Simulation summary

[MACE-MPA-0 (machine-learned potential)] YGa3N4 [R-3m]: V/N = 10.9 Å³/atom
[DFT-PBEsol] Sc2GaAlS6 [R3], -1% uniaxial strain along [0001]: V/N = 19.1 Å³/atom